DFT results

| Crystal | Space group | Case | Method | Remark | Energy of the overall reaction per atom removed [eV] |
|---|---|---|---|---|---|
| fluorinated α-Al2O3(0001), with 15.3 F per nm² | - | reaction Al* + 3 F* + 2 CH3OH(g) → Al vacancy + AlF(OCH3)2(g) + 2 HF(g) at a top Al atom (originally bonded to 3 O and 3 F), 1.37 nm² cell | HSE06-D3(BJ)//r²SCAN+rVV10 | r2SCAN+rVV10 missed its lab check on which materials etch | 5.55 |
| fivefold site on the (01-12) surface of GaF3 | - | reaction Ga* + 3 F* + Ga(NMe2)3(g) → Ga vacancy + GaF2(NMe2)(g) + GaF(NMe2)2(g) at a top Ga atom (originally bonded to 5 F), 2.01 nm² supercell | rev-vdW-DF2//r²SCAN+rVV10 | r2SCAN+rVV10 missed its lab check on which materials etch | 3.23 |
| HfF4(100) carrying one additional HfF4 formula unit | - | reaction Hf* + 4 F* + 2 pyridine(g) → HfF4(py)2(g) (py = pyridine) at the added Hf atom (originally bonded to 6 F), 1.52 nm² supercell | RPBE//r²SCAN+rVV10 | not checked against measurements | -1.29 |
| bulk AlF3 | R-3c | etch reaction AlF3(s) + HCOOH(g) → AlF2(HCOO)(g) + HF(g) | RPBE//r²SCAN+rVV10 | only r2SCAN+rVV10 has a lab check's verdict | 1.64 |
| amorphous HfF4 | - | reaction Hf* + 4 F* + H(Me2amd)(g) → Hf vacancy + HfF3(Me2amd)(g) + HF(g) (Me2amd = N,N'-dimethylacetamidinate) at a top Hf atom (originally bonded to 6 F), 1.39 nm² supercell | r²SCAN+rVV10 | this method missed its lab check on which materials etch; one site of one small amorphous model | 3.19 |
| bulk solid phase of HfO2 | P21/c | etch reaction HfO2(s) + 4 CH3SH(g) → Hf(SCH3)4(g) + 2 H2O(g) | RPBE//r²SCAN+rVV10 | only r2SCAN+rVV10 has a lab check's verdict | 2.56 |
| In2O3(111) (bixbyite, Ia-3, fluorinated surface, 3.4 F/nm²) | - | reaction In* + 3 F* + 2 H2(g) → In vacancy + InH2F(g) + 2 HF(g) at a top In atom (originally bonded to 3 O and 3 F), 1.78 nm² supercell | HSE06-D3(BJ)//r²SCAN+rVV10 | r2SCAN+rVV10 missed its lab check on which materials etch | 6.40 |
| ScF3 (100) facet at its site of sixfold coordination | - | reaction Sc* + 3 F* + 3 Hacac(g) → Sc vacancy + Sc(acac)3(g) + 3 HF(g) at a top Sc atom (originally bonded to 6 F), 1.62 nm² supercell | HSE06-D3(BJ)//r²SCAN+rVV10 | r2SCAN+rVV10 missed its lab check on which materials etch; includes a rearrangement of the surface; the vacancy's form may be peculiar to r2SCAN+rVV10 | 3.74 |
| Ir(111) with an adatom | - | reaction Ir* + 2 Hhfac(g) → Ir(hfac)2(g) + H2(g) at the added Ir atom (originally bonded to 3 Ir), 1.59 nm² cell | rev-vdW-DF2//r²SCAN+rVV10 | not checked against measurements; its electronic state is in doubt | 0.54 |
| (001) facet of CuCl2 | - | reaction Cu* + 2 Cl* + en(g) → Cu vacancy + CuCl2(en)(g) (en = ethylenediamine) at a top Cu atom (originally bonded to 4 Cl), 1.67 nm² supercell | RPBE//r²SCAN+rVV10 | not checked against measurements; a lower magnetic state may exist; its electronic state is in doubt | 0.17 |
| (010) facet of YF3 | - | reaction Y* + 3 F* + 3 HCl(g) → Y vacancy + YCl3(g) + 3 HF(g) at a top Y atom (originally bonded to 8 F), 1.66 nm² supercell | ωB97M-V//r²SCAN+rVV10 | r2SCAN+rVV10 missed its lab check on which materials etch | 6.77 |